Simulation summary

Ta2N (tantalum nitride) (No. 162), S interstitial, S on the N site with the host atom pushed off it, p(H2S) = p(H2) = 1 bar, assuming no compound formation / RPBE on rescaled r²SCAN geometries (remark: not checked against measurements; the lowest interstitial has a host atom off its site, which may take a high barrier to reach; in the undisturbed crystal it would dissolve less, bind to vacancies more strongly and perhaps move faster) / log10 of the equilibrium concentration of dissolved S in atoms per host atom at 100 °C -46.6 / log10 of the equilibrium concentration of dissolved S in atoms per host atom at 400 °C -27.3 / log10 of the equilibrium concentration of dissolved S in atoms per host atom at 800 °C -18.2
intermetallic NbAl3 (No. 139), S interstitial, P_S2 = 1 bar, solid solution only, compounds not considered / PBEsol on rescaled r²SCAN geometries (remark: not checked against measurements) / log10 of the equilibrium concentration of dissolved S in atoms per host atom at 100 °C -41.5 / log10 of the equilibrium concentration of dissolved S in atoms per host atom at 400 °C -25.3 / log10 of the equilibrium concentration of dissolved S in atoms per host atom at 800 °C -17.8
Ta (No. 136), S–vacancy complex, ground-state Ta site, vacancies at equilibrium, S2 pressure 1 bar, ignoring compound formation / r2SCAN (remark: not checked against measurements; beyond the dilute limit, so only a formal value) / log10 of the equilibrium concentration of dissolved S in atoms per host atom at 100 °C 10.4 / log10 of the equilibrium concentration of dissolved S in atoms per host atom at 400 °C 3.4 / log10 of the equilibrium concentration of dissolved S in atoms per host atom at 800 °C 0.2
Co (P63/mmc), S trapped at a vacancy, ferromagnetic, vacancies in equilibrium, under 1 bar of S2, if no compound forms / PBEsol on rescaled RPBE geometries (remark: not checked against measurements; beyond the dilute limit, so only a formal value) / log10 of the equilibrium concentration of dissolved S in atoms per host atom at 100 °C 4.0 / log10 of the equilibrium concentration of dissolved S in atoms per host atom at 400 °C 0.8 / log10 of the equilibrium concentration of dissolved S in atoms per host atom at 800 °C -0.6
TaSi2 (P6222), interstitial S, S takes a site of Si and pushes that atom out, under 1 bar each of H2S and H2, if no compound forms / r2SCAN (remark: not checked against measurements) / log10 of the equilibrium concentration of dissolved S in atoms per host atom at 100 °C -75.6 / log10 of the equilibrium concentration of dissolved S in atoms per host atom at 400 °C -43.0 / log10 of the equilibrium concentration of dissolved S in atoms per host atom at 800 °C -27.7
Ni2Si (nickel silicide) (No. 62), S interstitial, p(H2S) = p(H2) = 1 bar, assuming no compound formation / r²SCAN+rVV10 on rescaled r²SCAN geometries (remark: not checked against measurements; the small cell strains the interstitial, raising its energy) / log10 of the equilibrium concentration of dissolved S in atoms per host atom at 100 °C -64.2 / log10 of the equilibrium concentration of dissolved S in atoms per host atom at 400 °C -36.9 / log10 of the equilibrium concentration of dissolved S in atoms per host atom at 800 °C -24.1
RhSi (rhodium silicide) (No. 62), S interstitial, P_S2 = 1 bar, solid solution only, compounds not considered / RPBE on rescaled r²SCAN geometries (remark: not checked against measurements) / log10 of the equilibrium concentration of dissolved S in atoms per host atom at 100 °C -49.2 / log10 of the equilibrium concentration of dissolved S in atoms per host atom at 400 °C -29.8 / log10 of the equilibrium concentration of dissolved S in atoms per host atom at 800 °C -20.7
WN (Pm-3m), interstitial S, S takes a site of N and pushes that atom out, under 1 bar each of H2S and H2, if no compound forms / r²SCAN+rVV10 on rescaled r²SCAN geometries (remark: not checked against measurements; the lowest interstitial has a host atom off its site, which may take a high barrier to reach; in the undisturbed crystal it would dissolve less, bind to vacancies more strongly and perhaps move faster) / log10 of the equilibrium concentration of dissolved S in atoms per host atom at 100 °C -40.6 / log10 of the equilibrium concentration of dissolved S in atoms per host atom at 400 °C -23.6 / log10 of the equilibrium concentration of dissolved S in atoms per host atom at 800 °C -15.6